Simulation summary

A Vac$_{H}^{0}$ center in alpha-sodium aluminum hydride (cell size N$_{atoms}$ = 60) was studied in LDA, where its net spin moment of the cell equals 1 μB and its largest spin moment on one atom equals 0.152 μB.

The (1 0 0) surface plane of orthorhombic La$_{2}$OSe$_{2}$ (Cmc2$_{1}$) (4.2 Å thick film) was studied in r²SCAN, where its computed band gap equals 3.1 eV.

Within r²SCAN+D4, a Bi$_{S}$ center in rhombohedral LaCu$_{3}$S$_{3}$ (R-3) (1 out of 12) (remark: doubtful: it includes the strain energy of another functional's geometry) is found to have a substitution energy of 3.4 eV.

A (100) film of YTe2 (about 11 Å thick) was studied in PBEsol, where its work function equals 5.2 eV.

tetragonal ZrNiSi (I4/mmm) was studied in PET-OMat-S (machine-learned potential) (remark: without LO-TO splitting), where its top optical phonon equals 375 cm⁻¹.

monoclinic MoWCo$_{3}$Pt$_{4}$ (Cm) was studied in TM (remark: doubtful: it includes the strain energy of another functional's geometry), where its energy of formation equals -0.2 eV per atom.

A (010) slab of CdNiF$_{4}$ (film thickness ca. 10 Å, Miller indices {110} in the underlying tetragonal lattice, Cl substitution at the outermost F positions) was studied in HSE06, where its net moment equals 0.3 μB per atom.

A neutral Zn interstitial in Ba3Mg2Zn (P4/mmm) (24-atom cell, from the pure elements) was studied in r²SCAN+SOC (remark: doubtful: it includes the strain energy of another functional's geometry), where its defect formation energy equals 0.3 eV.